With r2SCAN meta-GGA, we obtain for the neutral point defect V_Si (site 2 of 2) in NaPd3Si2 (Imm2, orthorhombic) (36 atoms/cell) a density of states N(E) averaged over approximately EF ± 0.4 eV of 0.270 states/eV per atom.